{"compound": "orthorhombic Rb3K3NaMg7H8F13", "space_group": "Pmm2", "system": "carriers: holes", "method": "HSE06", "remark": "or more", "mh* in the heaviest direction (HSE06) [mₑ]": 50}
{"compound": "tetragonal BaSnGeSbAs", "space_group": "P42", "method": "HSE06", "average volume per atom [Å³ per atom]": 32}